| compound | space group | method | formation energy from the elements [eV per atom] |
|---|---|---|---|
| Ba2GeK4P4 | Cc, #9 | r2SCAN+rVV10 | -0.8 |